First-principles data

DFT-r2SCAN gives rhombohedral Pd2Rh7La3 [R-3m] a mean Bader charge (La) of 1.49 e, a mean Bader charge (Rh) of -0.53 e and a mean Bader charge (Pd) of -0.38 e.

DFT-r2SCAN gives ScHfRhIr [F-43m] a mean Bader charge (Sc) of 1.62 e, a mean Bader charge (Hf) of 1.71 e, a mean Bader charge (Rh) of -1.31 e and a mean Bader charge (Ir) of -2.02 e.

DFT-r2SCAN gives rhombohedral ordered Cs0.5Rb0.5AlF4 [R-3] a mean Bader charge (Cs) of 0.95 e, a mean Bader charge (Rb) of 0.94 e, a mean Bader charge (Al) of 2.61 e and a mean Bader charge (F) of -0.89 e.

DFT-r2SCAN gives tetragonal Zn3RhSr [P4/nmm] a mean Bader charge (Sr) of 1.39 e, a mean Bader charge (Rh) of -1.17 e and a mean Bader charge (Zn) of -0.07 e.